- Zn₅Cr [Cmmm, No. 65]: DFT (r2SCAN) shear modulus 43.7 GPa, Young's modulus 113 GPa, Poisson ratio 0.30, density 7.40 g/cm³, hydrostatic bulk modulus 93.4 GPa, universal anisotropy index 0.40
- Nb6PtGa [Pm-3]: DFT (r2SCAN) log moment slope with log volume -0.38, hydrostatic bulk modulus 194 GPa
- YTb₃K₄S₈ [R3̄m, No. 166]: r2SCAN+rVV10 electron density of states mass 1.4 m_e, effective density of conduction states at 300 K 3.9e+19 per cm³, distance to the next conduction band 0.00 eV, hole mass 0.86 m_e, hole density of states mass 1.7 m_e, effective density of valence states at 300 K 5.4e+19 per cm³
- Pd₃Sc₅ [P6₃/mcm, No. 193]: DFT (r2SCAN) mean Bader basin volume (Sc) 13.1 Å³, mean Bader basin volume (Pd) 29.8 Å³
- GaHTe [Cm, No. 8]: r2SCAN+rVV10 shifted to the HSE06 gap refractive index at long wavelengths 2.61, electronic permittivity 6.81, refractive index at 589 nm 2.89, birefringence at long wavelengths 0.257, birefringence at 589 nm 0.317, onset of direct absorption at 1 per μm 2.88 eV
- RhRuY₂ [P4/mmm, No. 123]: DFT (r2SCAN) colour CIELAB (L*) 72, colour CIELAB (a*) -1, colour CIELAB (b*) 8, colour CIELAB (C*) 8
- Nd3RuO7 [Amm2]: DFT (r2SCAN) electrons per atom (filled shells, Nd 5d) 1.2, band centre from the valence band top (filled shells, Nd 5d) -2.63 eV, electrons per atom (filled shells, Ru 4d) 5.5, band centre from the valence band top (filled shells, Ru 4d) -4.03 eV, electrons per atom (filled shells, O 2p) 4.9, band centre from the valence band top (filled shells, O 2p) -2.29 eV
- InSbSeS₂ [P2₁/m, No. 11]: r2SCAN+rVV10 elastic constant (C44) 17.0 GPa, elastic constant (C55) 14.3 GPa, elastic constant (C66) 8.6 GPa, elastic constant (C15) -15.7 GPa, elastic constant (C25) -5.4 GPa, elastic constant (C35) -3.2 GPa